Computed values

Calculations on FePd2Pt (space group No. 123) with r²SCAN yield a L* value of 86, an a* coordinate in CIELAB color space of 0.00, a color parameter b* of 3 and a CIELAB chroma C* of 3.
Calculations on HfZrCTe (space group No. 186) with r²SCAN yield a L* value of 71, an a* coordinate in CIELAB color space of 4, a color parameter b* of 10 and a CIELAB chroma C* of 11.
With r²SCAN, we obtain for YCu10Zn2 (space group No. 69) a L* value of 85, an a* coordinate in CIELAB color space of 6, a color parameter b* of 5 and a CIELAB chroma C* of 8.
Calculations on MgTi3S6 (space group No. 164) with r2SCAN+rVV10 yield a L* value of 62, an a* coordinate in CIELAB color space of 4, a color parameter b* of 1 and a CIELAB chroma C* of 4.
With r²SCAN, we obtain for Ni3ZnGa2 (space group No. 123) a L* value of 72, an a* coordinate in CIELAB color space of 3, a color parameter b* of 7 and a CIELAB chroma C* of 8.
Calculations on Ca3Pt9B2As (space group No. 164) with r²SCAN yield a L* value of 82, an a* coordinate in CIELAB color space of -4, a color parameter b* of 8 and a CIELAB chroma C* of 9.
With r²SCAN, we obtain for SrPdZn2Si (space group Imm2) a L* value of 82, an a* coordinate in CIELAB color space of -2, a color parameter b* of 3 and a CIELAB chroma C* of 3.
Calculations on CaAg2Ga2 (space group No. 129) with r²SCAN yield a L* value of 91, an a* coordinate in CIELAB color space of -3, a color parameter b* of 8 and a CIELAB chroma C* of 9.
Calculations on Zr2NiAs (space group Amm2) with r²SCAN yield a L* value of 77, an a* coordinate in CIELAB color space of -1, a color parameter b* of 8 and a CIELAB chroma C* of 8.
With r²SCAN, we obtain for Sc5Ga5Al2 (space group No. 12) a L* value of 77, an a* coordinate in CIELAB color space of 1, a color parameter b* of 2 and a CIELAB chroma C* of 2.
Calculations on W3NiB3 (space group No. 63) with r²SCAN yield a L* value of 79, an a* coordinate in CIELAB color space of 0.00, a color parameter b* of 2 and a CIELAB chroma C* of 2.
With r²SCAN, we obtain for Sr2Rh3Ge2 (space group Pmma) a L* value of 76, an a* coordinate in CIELAB color space of 2, a color parameter b* of -1 and a CIELAB chroma C* of 3.